Calculated properties

LuYN<sub>2</sub> (R-3m); r2SCAN; clamped-ion permittivity ε<sub>∞</sub> computed with the r2SCAN functional 10.47